Computed values

Calculations on C₂H₆* → C₂H₅* + H* on Ru(10-15) with optB88-vdW//rev-vdW-DF2 (remark: not checked against measurements) yield a ΔEr (each adsorbed species calculated separately) of -0.30 eV.
With RPBE//rev-vdW-DF2, we obtain for HCOO* → CO₂* + H* on Mo(111) (remark: not checked against measurements) a ΔEr (each adsorbed species calculated separately) of -0.36 eV.